Calculated properties

Calculations on Hf5 Ru3 [P4/mmm, no. 123] with PET-OMAD-S (machine-learned potential) yield an elastic stiffness constant C44 of 73.96 GPa, a ν_H of 0.282, a longitudinal acoustic velocity (polycrystalline average) of 4.256 km/s, an isotropic aggregate V_S of 2.343 km/s and a Debye characteristic temperature from elastic data of 298.5 K. With PET-MAD-S 1.6 (machine-learned potential), we obtain for C4 Mo1 Zr3 [I4/mmm, no. 139] an elastic stiffness constant C44 of 105.7 GPa, a ν_H of 0.255, a longitudinal acoustic velocity (polycrystalline average) of 7.663 km/s, an isotropic aggregate V_S of 4.393 km/s and a Debye characteristic temperature from elastic data of 630.1 K. With EAM (force field), we obtain for Al3 Cu1 Ni1 Pt1 Zr3 [P-6, no. 174] an elastic stiffness constant C44 of 46.55 GPa, a ν_H of 0.417, a longitudinal acoustic velocity (polycrystalline average) of 4.390 km/s, an isotropic aggregate V_S of 1.654 km/s and a Debye characteristic temperature from elastic data of 216.3 K. Calculations on Al1 Pt1 V1 [P63/mmc, no. 194] (constrained to the MnPtAl lattice) with MACE-MPA-0 (machine-learned potential) yield an elastic stiffness constant C44 of 17.26 GPa and a ν_H of 0.378. Calculations on C1 Ga1 Mn1 V1 [P63mc, no. 186] with MACE-MPA-0 (machine-learned potential) yield an elastic stiffness constant C44 of 108.8 GPa, a ν_H of 0.261, a longitudinal acoustic velocity (polycrystalline average) of 6.608 km/s, an isotropic aggregate V_S of 3.760 km/s and a Debye characteristic temperature from elastic data of 553.0 K. Calculations on Bi2 O6 Pb1 Zr1 [R3, no. 146] with MACE-MPA-0+D3(BJ) (machine-learned potential) yield an elastic stiffness constant C44 of 25.48 GPa, a ν_H of 0.390, a longitudinal acoustic velocity (polycrystalline average) of 3.433 km/s, an isotropic aggregate V_S of 1.461 km/s and a Debye characteristic temperature from elastic data of 195.1 K. With SevenNet-l3i5 (machine-learned potential), we obtain for Sr6SiGeO2 [P4/mmm] an elastic stiffness constant C44 of 21.43 GPa, a ν_H of 0.249, a longitudinal acoustic velocity (polycrystalline average) of 4.093 km/s, an isotropic aggregate V_S of 2.365 km/s and a Debye characteristic temperature from elastic data of 263.0 K. Calculations on Ag1 Na2 O2 Tl1 [I4/mmm, no. 139] with MACE-MPA-0 (machine-learned potential) yield an elastic stiffness constant C44 of 12.47 GPa, a ν_H of 0.297, a longitudinal acoustic velocity (polycrystalline average) of 3.183 km/s, an isotropic aggregate V_S of 1.711 km/s and a Debye characteristic temperature from elastic data of 217.9 K.